[TPSS] CaAlF6 (space group #225), +1.5% uniaxial strain parallel to [111]: density of electronic states g(E) within roughly 0.2 eV on either side of the Fermi level = 1.417 states/eV per atom
[r²SCAN+D3(BJ)] AuBrCl (space group #11): density of electronic states g(E) within roughly 0.2 eV on either side of the Fermi level = 0.764 states/eV per atom, G_VRH = 4.87 GPa, VRH Young's modulus = 13.44 GPa, ν_VRH = 0.381
[PBEsol+SOC] Ti4S3O3 (space group #5): density of electronic states g(E) within roughly 0.2 eV on either side of the Fermi level = 0.635 states/eV per atom, max. atomic spin moment m_s = 0.236 μ_B, largest orbital moment magnitude on any atom = 0.003 μ_B
[HSE06] HfSn3Zr4N2 (space group #69): density of electronic states g(E) within roughly 0.2 eV on either side of the Fermi level = 0.565 states/eV per atom
[HISS] MgRh2NiC (space group P4/mmm), -2.4% biaxial strain in the (110) plane, other dimensions held: density of electronic states g(E) within roughly 0.2 eV on either side of the Fermi level = 0.069 states/eV per atom, strain energy = 23.55 meV/atom, mean in-plane stress σ_∥ (positive = tensile) = -13.91 GPa
[r2SCAN] beta1-Cu3Al (space group #225), -1.5% uniaxial strain parallel to [111]: density of electronic states g(E) within roughly 0.2 eV on either side of the Fermi level = 0.254 states/eV per atom, mean magnitude of the group velocity on the Fermi surface = 12.21 10⁵ m/s, strain energy = 2.576 meV/atom, uniaxial stress (tension positive) = -4.737 GPa
[HSE06] Pb2Zn2BiSbF2 (space group #99): density of electronic states g(E) within roughly 0.2 eV on either side of the Fermi level = 0.093 states/eV per atom
[LDA] In4PAsBi2 (space group P-42m), on the lattice of In4PAsSb2: density of electronic states g(E) within roughly 0.2 eV on either side of the Fermi level = 0.051 states/eV per atom
[LDA] In5N4 (space group R-3m): density of electronic states g(E) within roughly 0.2 eV on either side of the Fermi level = 0.082 states/eV per atom
[r2SCAN] MoPt (space group P4/mmm): density of electronic states g(E) within roughly 0.2 eV on either side of the Fermi level = 0.839 states/eV per atom, mean magnitude of the group velocity on the Fermi surface = 4.628 10⁵ m/s, G_VRH = 151.8 GPa, VRH Young's modulus = 388.8 GPa, elastic stiffness c11 = 601.9 GPa, elastic stiffness c12 = 84.28 GPa
[MS2] SrCu3Ag2 (space group #191) (remark: doubtful): density of electronic states g(E) within roughly 0.2 eV on either side of the Fermi level = 0.432 states/eV per atom
[r2SCAN] TaNb3Ni2 (space group #38), biaxial ε_∥ = -1.6%, (100) plane: density of electronic states g(E) within roughly 0.2 eV on either side of the Fermi level = 0.800 states/eV per atom, strain energy = 4.057 meV/atom, mean in-plane stress σ_∥ (positive = tensile) = -2.306 GPa